## YFe2Ge2 (I4/mmm)
LDA (VWN) results
magnetic moment: 0.14 μB/atom

## C4H12Br4FeP (F-43m), +2% (001) biaxial strain, out-of-plane dimension fixed
TASK results
magnetic moment: 0.23 μB/atom

## AlVIr2 (Fm-3m), using the Mn2VAl cell parameters
r2SCAN+SOC results
magnetic moment: 0.49 μB/atom

## VCrRbCl6 (P-31c)
r2SCANh results
magnetic moment: 0.67 μB/atom

## CuAg2F4 (Cmce)
SCAN results
magnetic moment: 0.14 μB/atom

## TmIn3 (Pm-3m)
r2SCAN results
magnetic moment: 0.36 μB/atom

## MnCu4Te4 (I-42m)
HSE03 results
magnetic moment: 0.40 μB/atom

## FeMgLiO3 (Imm2)
r2SCAN results
magnetic moment: 0.00 μB/atom

## GaNiCoTa (P42/mmc)
HSE12s results
remark: doubtful
magnetic moment: 0.51 μB/atom

## Sn2Fe5Si (Cmmm)
r2SCAN results
remark: not the ground state
magnetic moment: 0.80 μB/atom

## PdFe4Mn5 (P4/mmm)
PBEsol+SOC results
magnetic moment: 1.68 μB/atom

## Mn3N2 (I4/mmm), +3% uniaxial strain along [001]
HSE06 results
remark: not the ground state
magnetic moment: 1.93 μB/atom

## CoNbSe2 (P-4m2)
HSEsol results
magnetic moment: 0.18 μB/atom

## Mn3TaZr2 (P4/mmm), [001] axis strained uniaxially by +1.6%
LDA results
magnetic moment: 0.00 μB/atom

## Fe2Si (P-62m)
PBEsol results
magnetic moment: 1.29 μB/atom

## Mn2V2Cr3Ru (Pmmm)
PBEsol results
remark: doubtful
magnetic moment: 0.22 μB/atom

## MoDyO4 (I41/amd)
PBEsol results
magnetic moment: 0.68 μB/atom

## Pt5Cr (P4/mmm), biaxial ε∥ = +1%, (001) plane
PBEsol results
remark: doubtful
magnetic moment: 0.10 μB/atom

## clinopyroxene MnGeO3, AFM stacking of FM (001) layers
PBEsol results
magnetic moment: 0.00 μB/atom

## Co2Pd6Ni (Fmmm), -0.75% biaxial strain in the (001) plane
r2SCAN results
magnetic moment: 0.77 μB/atom

## CrCsSb2S7 (C2), 120° spin spiral
r2SCAN results
magnetic moment: 0.00 μB/atom

## NiCa2N2 (I4/mmm), +1.2% [001]/[110] shear strain
r2SCAN results
magnetic moment: 0.00 μB/atom

## Fe6CoPt2Ni (P4mm)
LDA results
magnetic moment: 1.88 μB/atom

## In3Co3Pd4Ni2 (P3m1)
rSCAN results
magnetic moment: 0.52 μB/atom

## CoCaSr2S6 (P21/c), FM spin arrangement
r2SCAN results
magnetic moment: 0.10 μB/atom

## GaCrCu2O4 (P-3m1), parallel spins
r2SCANh results
magnetic moment: 0.38 μB/atom

## MnB2GeO6 (R-3), AFM stacking of FM (10-11) layers
HISS results
magnetic moment: 0.00 μB/atom

## Ni5PtFe2 (Cmmm), biaxial ε∥ = +1%, (001) plane
PBEsol results
magnetic moment: 1.18 μB/atom

## GaMn5 (Cmmm)
r2SCAN results
remark: doubtful
magnetic moment: 0.39 μB/atom

## Cu5NiPt4 (P4/mmm), biaxial ε∥ = +2%, (001) plane
LDA results
magnetic moment: 0.03 μB/atom

## Fe2CoNi4 (Imm2)
HSE06 results
magnetic moment: 1.59 μB/atom

## Fe2NpSi2 (I4/mmm), +4.5% (001) biaxial strain, out-of-plane dimension fixed
LDA results
magnetic moment: 0.00 μB/atom